Computed values

anatase (TiO2), copper substituting for titanium, charge 0, spin 3/2, about C2v symmetry, nucleus: Ti with 6 O at 1.81 to 2.10 Å, 3.15 Å from the atom with the most spin, mean of 2 alike by HSE06 (remark: a lower, rearranged state exists) => net spin on the atom (in its Voronoi cell) -0.022 electrons, net s spin on the atom (in its PAW sphere) -0.002 electrons, net p spin on the atom (in its PAW sphere) -0.003 electrons, net d spin on the atom (in its PAW sphere) -0.021 electrons
Ti-doped m-Hf0.5Zr0.5O2 (P21/c), 6.25 cat% Ti, lattice-matched to the polar phase's (111) plane under +3% biaxial strain, own minimum-energy orientation, cation disorder from a single Hf15Zr15Ti2O64 SQS by r²SCAN+rVV10 => mean Bader charge of Ti 2.35 e, mean Bader charge of Hf 2.72 e, mean Bader charge of Zr 2.68 e, mean Bader charge of O -1.34 e
an isolated pair of neutral Cr and Os atoms, lowest electronic state found, classical scattering by the repulsive part of the potential, by centre-of-mass energy by scalar-relativistic r²SCAN (remark: not checked against measurements) => momentum-transfer cross section (at 100 eV) 3.90 Å², momentum-transfer cross section (at 300 eV) 2.61 Å², momentum-transfer cross section (at 1000 eV) 1.53 Å², momentum-transfer cross section (at 3000 eV) 0.844 Å²
amorphous indium gallium zinc oxide with an atomic ratio of In:Ga:Zn = 2:2:1, Ga atom (bonded to 4 O; 3.09 Å from the defect) at interstitial H (charge -1; as a hydroxyl; nearest metals Zn at 2.4 Å, In at 2.7 Å, In at 2.8 Å, Ga at 2.9 Å and In at 3.1 Å) by r2SCAN (remark: not checked against measurements; a learned potential made the glass; metals trap two of the electrons, and in HSE06 such forms are almost never as stable as charge +1; without the cell's charged background, about 0.2 eV higher per unit of positive charge; with the core hole its sign may differ) => initial-state Ga 1s binding-energy shift (relative to its element's mean in the defect-free film) 0.12 eV, initial-state Ga 1s binding-energy shift (relative to the same atom without the defect) -0.10 eV
hydroxylated (-111) surface of monoclinic HfO2 with 2.3 terminal and 2.3 bridging OH groups per nm², surface O atom (bonded to 2 H and Hf; donating an H bond to O; 0.4 Å above the adsorbate-free surface's top heavy atom) beside reacted HCOOH (split into CHO2 (on Hf) and H (on O)), at a coverage of 0.76/nm² by r²SCAN+rVV10 (remark: other products may be lower) => shortest bond length O-H 0.97 Å, longest bond length O-H 1.01 Å, bond length O-Hf 2.28 Å, hydrogen-bond length from H to its acceptor (donated to O) 1.65 Å
model Ru native oxide: disordered RuO2 overlayer on Ru(0001), 3.8 OH per nm², tricarbonyl(trimethylenemethane)ruthenium adsorbed on a full inhibitor layer of butanethiol (bound by BuSH + OH* → C4H9S* + H2O; 3.8 per nm²), less one molecule per cell,, 1.57 nm² supercell by rev-vdW-DF2//r²SCAN+rVV10 (remark: not checked against measurements; its electronic state is in doubt; one patch of a glass that a learned potential made; the reference layer relaxed to a lower form) => molecular adsorption energy (negative if bound) -0.50 eV
Cu at the (10-12)[1-210] symmetric tilt grain boundary in hcp Ru, most stable site, one solute atom per 0.69 nm² by r2SCAN => shortest Cu-Ru distance from the solute 2.53 Å, Bader charge of the Cu solute 0.03 e, Voronoi volume of the Cu solute 12.8 Å³
ruthenium in place of an tantalum atom in amorphous Ta4N, site-averaged by r2SCAN (remark: not checked against measurements; a learned potential made the glass) => substitution energy (against bulk Ru and bulk Ta) 0.09 eV
gas-phase dissociative ionization e⁻ + SiMeBr3 → SiMeBr2⁺ + Br + 2 e⁻ by PBE0-D3(BJ)//ωB97X-D3(BJ) (remark: not checked against measurements) => thermochemical threshold energy at 0 K 11.08 eV
fluorine outdiffusion at the silicon-terminated (111) surface of C54 TiSi2, axes a < b < c, the most weakly bound atom of an adsorbed layer of 10.3 F atoms/nm² (7 per cell), with the others left on the surface, from its most stable site up to 2.15 Å deep to that on the surface by BEEF-vdW + harmonic transition-state theory on rescaled rev-vdW-DF2 geometries and vibrations (remark: not checked against measurements; the clean surface is partly reconstructed; the layer reconstructs the surface, and other reconstructions may be lower; a whole plane shifted sideways, so it may depend on the slab's size; the saddle leads to a state with a displaced host atom) => log10 of the rate constant in s⁻¹ (200 °C) 10.9, log10 of the rate constant in s⁻¹ (300 °C) 11.3, log10 of the rate constant in s⁻¹ (400 °C) 11.5
Sc3NiC4 (Immm), relaxed using the r2SCAN functional, a the shortest axis and c the longest by LAK + Boltzmann transport with a constant relaxation time (remark: the same calculation in r2SCAN missed its lab check on Hall coefficients for a constant mean free path; the mean Hall coefficient's sign depends on the scattering that is assumed; so anisotropic that a polycrystal's value can lie far from the mean) => ordinary weak-field Hall coefficient at 295 K (negative if electron-like) (field along a) 22.1 ×10⁻¹⁰ m³/C, ordinary weak-field Hall coefficient at 295 K (negative if electron-like) (field along b) 3.22 ×10⁻¹⁰ m³/C, ordinary weak-field Hall coefficient at 295 K (negative if electron-like) (field along c) 8.02 ×10⁻¹⁰ m³/C, ordinary weak-field Hall coefficient at 295 K (negative if electron-like) (averaged over directions) 11.1 ×10⁻¹⁰ m³/C
amorphous Al2O3 with 7.2×10¹⁴ OH/cm², reaction O-H* + hexyne → O-(hexyne·H)* (hexyne = 3-hexyne), 1.11 nm² supercell by rev-vdW-DF2//r²SCAN+rVV10 (remark: r2SCAN+rVV10 missed its lab check on barriers; a lower path may exist; includes a surface proton's move; one patch of a glass that a learned potential made; the slab has a lower form) => activation barrier (from the adsorbed state) 1.60 eV
gas-phase dissociation MgH(NEtMe) → MgH + NEtMe by r²SCAN-D4//ωB97X-D3(BJ) (remark: not checked against measurements) => bond dissociation energy at 0 K 2.71 eV
the reaction C2H5* → CH3CH* + H* on Si-terminated NiSi2(111) by harmonic transition-state theory on optB88-vdW//rev-vdW-DF2 (remark: the same calculation in rev-vdW-DF2 missed its lab check on barriers) => log10 of the forward rate constant in s⁻¹ (200 °C) -5.6, log10 of the forward rate constant in s⁻¹ (300 °C) -2.4, log10 of the forward rate constant in s⁻¹ (400 °C) -0.2, log10 of the backward rate constant in s⁻¹ (300 °C, per site at unit coverages) 6.2
native copper oxide modeled as Cu2O(100) with 5.6 bridging OH nm⁻², reaction O-H* + Mo(C6H6)2 → O-Mo(C6H6)(C6H6·H)*, 1.43 nm² supercell by HSE06-D3(BJ)//r²SCAN+rVV10 (remark: r2SCAN+rVV10 missed its lab check on barriers; a lower path may exist; a structure isn't fully relaxed) => transition-state energy (relative to the separated reactants) 0.76 eV
hydroxylated monoclinic ZrO2(001), with 7.5 bridging OH per nm², reaction O-H* + O-Hf(NEtMe)3* → (O)2Hf(NEtMe)2* + HNEtMe (later ligand exchange; following O-H* + Hf(NEtMe)4 → O-Hf(NEtMe)3* + HNEtMe; the grafted Hf is bonded to two O and one OH of the surface), 1.07 nm² cell by HSE06-D3(BJ)//r²SCAN+rVV10 (remark: not checked against measurements) => reaction energy (to the separated products) 0.39 eV, reaction energy (to the separated products, at the best site found) 0.31 eV, reaction energy (to the adsorbed products, before desorption) -0.93 eV, desorption energy of the gaseous product 1.32 eV
an adlayer of AlF on Mo(111), 1.2 nm² cell by optB88-vdW//rev-vdW-DF2 (remark: not checked against measurements; at best metastable in rev-vdW-DF2) => mean adsorption energy per adsorbate (negative if bound) (12.5 per nm²) -2.81 eV
Sn-doped m-ZrO2 (P21/c), 3.12 cat% Sn, no applied stress, one SQS realization with cell contents Zr31SnO64 by r2SCAN => mean static permittivity (at fixed strain) 20.0, lowest principal static permittivity (at fixed strain) 16.5, middle principal static permittivity (at fixed strain) 20.9, highest principal static permittivity (at fixed strain) 22.7
alpha-cristobalite SiO2 (101) surface carrying 4.9 × 10¹⁴ single silanols/cm², band of the symmetric N-C stretch of CH3 bonded to N (mixed with the rock of CH3 bonded to N; one mode per cell) at the reacting site after the step O-Hf(C5H5)(NMe2)2* → O-HfH(C5H5)(NMe2)* + MeN=CH2 (earlier: HfCp(NMe2)3 binds at O-H and loses NMe2 as HNMe2), cell area 1.6 nm² by r²SCAN+rVV10 (remark: the product may have lower forms) => mean length of the stretching bonds 1.456 Å, Cartesian force constant between the bond's two atoms (along the bond) 19.4 eV/Å², share of the named motion in the band 53 %
O vacancy near the SiO2/strained-Si0.75Ge0.25(001) interface, strain set by Si, 0.9 Å into the Si0.75Ge0.25 from interface 1, total charge 0, reaction: Si-Si + H2O → Si-OH + H-Si by r2SCAN (remark: one path at one site in one model; not checked against measurements) => forward barrier 0.97 eV, reverse barrier 1.63 eV, reaction energy (final less initial state) -0.66 eV
amorphous In2O3, In atom (bonded to 4 O; 3.83 Å from the defect) at interstitial H (charge -1; as H on metal; nearest metals In at 1.8 Å, In at 2.0 Å, In at 2.5 Å, In at 3.3 Å and In at 3.7 Å) by LAK on r²SCAN geometries (remark: such values missed their lab check, which had only other elements; a learned potential made the glass; usually not the lowest form at this charge) => quadrupole coupling C_Q of ¹¹⁵In -272 MHz
V_O with added F near the a-Al2O3/a-In3GaZn2O8 interface, depth in a-In3GaZn2O8 = 0.4 Å, relative to interface 1 by HSE06 (remark: one site in one model; a lower structure may be missing; not checked against measurements) => binding energy (positive if bound) relative to a free F atom (Fermi level at the VBM of amorphous In3GaZn2O8) 2.21 eV, binding energy (positive if bound) relative to a free F atom (Fermi level at mid-gap of amorphous In3GaZn2O8) 3.34 eV, binding energy (positive if bound) relative to a free F atom (Fermi level at the CBM of amorphous In3GaZn2O8) 4.47 eV
gaseous Au(CNMe), name: (methyl isocyanide)gold by ωB97M-V without VV10//ωB97X-D3(BJ) (remark: not checked against measurements) => mean static electronic polarizability 11.8 Å³
SiH(ads) → H(ads) + Si(ads) on Rh(211) with 20.6 Si atoms per nm² preadsorbed, surface cell area 1.07 nm² by optB88-vdW//rev-vdW-DF2 (remark: the same calculation in rev-vdW-DF2 missed its lab check on clean surfaces' barriers; the layer has a lower arrangement that the search missed; the barrier may be too high, as the path starts above the reactants' lowest state; counts from the reactant's rearranged layer; the top may be too high, as its layer is in a higher form than the reactant's; a lower path, on which other bonds change too, may exist) => energy of the transition state less that on the clean surface, both relative to the gas 3.32 eV